Calculated properties

With PBE0, we obtain for TiTlSbO<sub>6</sub> (P312) a PBE0 band gap of 3.76 eV.